Computed values

PuSb3 (space group No. 12), (110)-oriented surface
functional: r2SCAN
E_vac − EF: 4.36 eV

Zr4PdGa (space group No. 124), (332)-oriented surface
functional: r2SCAN
E_vac − EF: 3.91 eV

Pd3Se2 (space group No. 155), (10-14)-oriented surface
functional: r2SCAN
E_vac − EF: 5.20 eV

PrCu2Ge2 (space group No. 139), (103)-oriented surface
functional: r2SCAN
E_vac − EF: 3.99 eV

Fe6CoGe (space group No. 166), (01-15)-oriented surface
functional: r2SCAN
E_vac − EF: 4.23 eV

Hf6C5O (space group C2/m), (131) surface
functional: r2SCAN
E_vac − EF: 3.09 eV

Hf2GaSb3 (space group No. 115), (111)-oriented surface
functional: r2SCAN+rVV10
E_vac − EF: 4.48 eV

Sc2CuGe (space group No. 11), (012)-oriented surface
functional: r2SCAN
E_vac − EF: 3.88 eV

Sc2PdGa8 (space group P4/mmm), (112) surface
functional: r2SCAN
E_vac − EF: 4.30 eV

TiNb5C4 (space group No. 12), (100)-oriented surface
functional: r2SCAN
E_vac − EF: 4.21 eV

Ni2Ir (space group No. 71), (110)-oriented surface
functional: r2SCAN
E_vac − EF: 5.21 eV

BaZnIn (space group No. 62), (101)-oriented surface
functional: r2SCAN
E_vac − EF: 2.16 eV

TlBi2O6 (space group P-31m), (0001) surface
functional: r2SCAN
E_vac − EF: 5.84 eV

YIr3Ga2 (space group No. 191), (20-21)-oriented surface
functional: r2SCAN
E_vac − EF: 4.44 eV

GdHfRh2 (space group No. 123), (110)-oriented surface
functional: r2SCAN
E_vac − EF: 3.59 eV

Li3BaGe2 (space group No. 12), (40-1)-oriented surface
functional: r2SCAN
E_vac − EF: 2.34 eV